{"compound": "Ir (001)/CaWO4 (112) (scheelite structure) interface", "method": "r2SCAN+rVV10 with HSE06 band edges", "electron barrier [eV]": 1.96}
{"compound": "BeO (10-10) deposited on Mg2Si (111)", "method": "r2SCAN+rVV10 with HSE06 band edges", "valence offset (film less substrate) [eV]": -5.38, "conduction offset (film less substrate) [eV]": 3.68}
{"compound": "SrPtIn2", "space_group": "Cmcm, No. 63", "method": "r²SCAN", "shear modulus [GPa]": 30, "Young's modulus [GPa]": 77}
{"compound": "hexagonal GaN (10-10) deposited on MgGeN2 (100), lattice match 2", "method": "r2SCAN+rVV10 with HSE06 band edges", "valence offset (film less substrate) [eV]": 0.534, "conduction offset (film less substrate) [eV]": -0.432}
{"compound": "LaSn3 (100)/NaF (100)", "method": "r2SCAN+rVV10 with HSE06 band edges", "remark": "this method failed a lab check: a barrier's change between two metals on one substrate", "electron barrier [eV]": 1.90, "hole barrier [eV]": 6.94}
{"compound": "Mo (110)/BaSrTi2O6 (100) [perovskite (110)]", "method": "r2SCAN+rVV10 with HSE06 band edges", "remark": "this method failed a lab check: a barrier's change between two metals on one substrate", "electron barrier [eV]": 0.0970, "hole barrier [eV]": 3.21}
{"compound": "film of Nb3Te4 (11-20) on V2O5 (001)", "method": "r2SCAN+rVV10", "remark": "this method failed a lab check: work of separation", "work of separation [J/m²]": 1.07}
{"compound": "(110) B2 YRh surface", "method": "r²SCAN", "work function [eV]": 3.59}
{"compound": "Ni3Sn4 (001)/NaCl (100)", "method": "r2SCAN+rVV10 with HSE06 band edges", "remark": "this method failed a lab check: a barrier's change between two metals on one substrate", "electron barrier [eV]": 2.63, "hole barrier [eV]": 4.06}
{"compound": "film of TaC (100) on Lu (10-11), lattice match 4", "method": "r2SCAN+rVV10", "work of separation [J/m²]": 3.10, "shortest distance across [Å]": 2.32, "contact potential [eV]": 0.215}
{"compound": "film of GaAs (110) on ScAlN2 (110) [wurtzite (10-10)]", "method": "r2SCAN+rVV10", "work of separation [J/m²]": 1.06, "shortest distance across [Å]": 1.92, "interface dipole [eV]": 1.80}
{"compound": "hexagonal MoTe2 (0001) deposited on B6O (0001)", "method": "r2SCAN+rVV10 with HSE06 band edges", "valence offset (film less substrate) [eV]": 1.90, "conduction offset (film less substrate) [eV]": 0.309}
{"compound": "Ni (001)/ZnWO4 (010) (wolframite structure) interface", "method": "r2SCAN+rVV10", "spacing [Å]": 1.75}
{"compound": "PtSe2 monolayer/Nb2CS2", "method": "r2SCAN+rVV10", "unrelaxed work of separation [J/m²]": 0.306, "spacing [Å]": 3.26, "work function of the contact [eV]": 5.75, "change of vacuum level on adding the sheet [eV]": -0.285}
{"compound": "Fm-3m LiF(100) on I4/mcm SrS2(001), fit 2", "method": "r2SCAN+rVV10", "work of separation [J/m²]": 0.200, "shortest distance across [Å]": 2.79, "interface dipole [eV]": -0.168}
{"compound": "film of Cu3TaSe4 (100) on TiO2 (112) [I41/amd]", "method": "r2SCAN+rVV10", "work of separation [J/m²]": 0.360, "shortest distance across [Å]": 1.89, "interface dipole [eV]": 0.156}
{"compound": "film of Ag (111) on Li2Te (111)", "method": "r2SCAN+rVV10", "remark": "this method failed a lab check: work of separation", "work of separation [J/m²]": 0.651}
{"compound": "P42/mnm MgF2(110) on Fm-3m BaO(100)", "method": "r2SCAN+rVV10 with HSE06 band edges", "valence offset (film less substrate) [eV]": -5.62, "conduction offset (film less substrate) [eV]": 0.787}
{"compound": "film of PtIn2 (111) on BeS (111)A, lattice match 2", "method": "r2SCAN+rVV10", "remark": "this method failed a lab check: work of separation", "work of separation [J/m²]": 0.467}
{"compound": "film of Ti2AlN (0001) on SnO (001)", "method": "r2SCAN+rVV10", "remark": "this method failed a lab check: work of separation", "work of separation [J/m²]": 1.79}
{"compound": "film of SiO2 (001) [P41212] on CaO (100)", "method": "r2SCAN+rVV10", "work of separation [J/m²]": 2.45, "shortest distance across [Å]": 1.72, "interface dipole [eV]": 5.30}
{"compound": "IrPtBe4", "space_group": "F222, No. 22", "method": "r²SCAN", "formation energy [eV/atom]": -0.61}
{"compound": "a-Lu0.7Al0.3O1.5 in contact with 4H-SiC", "method": "r²SCAN", "remark": "a learned potential made the glass", "insulator density [g/cm³]": 7.57, "insulator's optical permittivity": 3.36}
{"compound": "ScBO3 (10-11) deposited on Te2O5 (001)", "method": "r2SCAN+rVV10 with HSE06 band edges", "valence offset (film less substrate) [eV]": -0.130, "conduction offset (film less substrate) [eV]": 2.85}